{"formula": "rhombohedral Sr-Ir-Co-Pt compound Sr₈Ir₄CoPt₃", "sg": "R3m", "xc": "DFT (r2SCAN)", "N(E) within ~0.4 eV of EF [states/eV per atom]": 0.595, "spin polarization near the Fermi level [%]": -11.88, "largest local magnetic moment (spin contribution) [μ_B]": 1.817}
{"formula": "orthorhombic Nb-Ir compound Nb₅Ir₇", "sg": "Pmm2", "case": "+2.4% (001) biaxial strain", "xc": "DFT (PBEsol)", "N(E) within ~0.4 eV of EF [states/eV per atom]": 0.852, "strain energy [meV atom⁻¹]": 26.43, "mean biaxial stress (tension positive) [GPa]": 10.88}
{"formula": "monoclinic Al₈Au₂PdZnY₄", "sg": "Cm", "case": "ε_[001] = -3%, uniaxial", "xc": "DFT (r2SCAN)", "N(E) within ~0.4 eV of EF [states/eV per atom]": 0.327, "strain energy [meV atom⁻¹]": 8.971, "uniaxial stress (+ tensile, − compressive) [GPa]": -5.169}
{"formula": "β-Pt₃Nb", "xc": "DFT (PBEsol)", "N(E) within ~0.4 eV of EF [states/eV per atom]": 0.521}
{"formula": "orthorhombic Fe-Al-Sn compound Fe₁₄AlSn", "sg": "Cmmm", "xc": "DFT (PBEsol)", "N(E) within ~0.4 eV of EF [states/eV per atom]": 0.951, "spin polarization near the Fermi level [%]": -0.53, "polycrystalline shear modulus in the Voigt-Reuss-Hill approximation [GPa]": 83.94, "Hill-averaged Young's modulus [GPa]": 217.0, "largest local magnetic moment (spin contribution) [μ_B]": 2.396, "Poisson's ratio from the Hill-averaged bulk and shear moduli": 0.293}
{"formula": "hexagonal Hf₃C₂Sb", "sg": "P6₃/mmc", "case": "+1.5% (0001) biaxial strain", "xc": "WC", "N(E) within ~0.4 eV of EF [states/eV per atom]": 0.365}
{"formula": "R-phase TiNi", "sg": "P3̄", "case": "+1.12% [0001]/[11̄00] shear strain", "xc": "DFT (PBEsol)", "N(E) within ~0.4 eV of EF [states/eV per atom]": 1.187, "strain energy [meV atom⁻¹]": 0.206, "shearing stress [GPa]": 0.451}
{"formula": "InSb2Se4", "sg": "C2/m", "case": "C2/m order with 47% unlike pairs", "xc": "OFR2", "N(E) within ~0.4 eV of EF [states/eV per atom]": 0.319}